Computed values

Ga3CuTa2 (10-11) [P6_3/mmc] by r²SCAN → workfunction 4.37 eV
Al2CaO4 [P2_1/m] by Boltzmann equation in r2SCAN → fraction of the phonon thermal conductivity carried by interband tunneling at 300 K (r2SCAN BTE) 3.25 %, lattice thermal conductivity anisotropy ratio κ_max/κ_min at 300 K (BTE, r2SCAN) 1.78, r2SCAN BTE phonon thermal conductivity κ_ph in the direction of poorest heat conduction at 300 K 12.15 W/(m K), average phonon linewidth-to-frequency ratio at 300 K from the Boltzmann transport equation with r2SCAN 1.06 %, mean phonon thermal conductivity at 300 K calculated with the r2SCAN functional 16.68 W/(m K)
FeMgGe2O6 [C2/c], element: Fe by PBEsol+U+V (U and V by linear response) → maximum atomic moment m_max within PBEsol+U+V 3.45 Bohr magnetons
SiSe2 [I-42d] by HSE06+D3 → calculated smallest direct band-gap energy E_g,dir 3.03 eV, ρ_calc 4.25 g/cm³, ΔE vs. competing phases 5 meV/atom; vs measured: SiSe2 (phase not stated): density 3.665 g/cm³